Calculated properties

amorphous In-Ga-Zn-O (In:Ga:Zn = 1:3:6), O atom (bonded to 1 In, 1 Ga and 2 Zn; to 1 In, 1 Ga and 1 Zn without the defect; 3.41 Å from the defect) at an O vacancy (charge 0; the missing O was bonded to 1 In, 1 Ga and 2 Zn; nearest metals In at 1.6 Å, Ga at 1.9 Å, Zn at 2.1 Å, Zn at 2.1 Å and Zn at 3.5 Å) by r2SCAN (remark: such values missed their lab check; a learned potential made the glass) -> ¹⁷O quadrupole coupling C_Q (eQV_zz/h) 3.57 MHz, electric field gradient asymmetry parameter 0.55